Simulation summary

Calculations on Be3ZnS3Te (No. 6) with r2SCAN yield a mass density of 3.703 g/cm³, a mean distance to the closest neighbouring atom of 2.214 angstrom, a cell parameter a of 6.051 angstrom, a unit-cell edge length b of 3.653 angstrom, a cell parameter along the c axis of 6.417 angstrom and a cell angle beta (conventional cell) of 90.70 degrees. Calculations on intermetallic Mo3Rh4Ir (No. 35) with r2SCAN yield a mass density of 12.81 g/cm³, a mean distance to the closest neighbouring atom of 2.662 angstrom, a cell parameter a of 5.410 angstrom, a unit-cell edge length b of 7.744 angstrom, a cell parameter along the c axis of 5.519 angstrom and an average nearest-neighbor distance at the 12-coordinate Ir site of 2.738 angstrom. Calculations on In4Ga2Se5S (P3m1) (at 8 GPa) with LDA yield an electron band mass of 0.09 mₑ. With LDA, we obtain for InB2N3 (No. 176) (at a pressure of 2 GPa) a direction-averaged hole mass mh (harmonic mean) of 1.562 mₑ.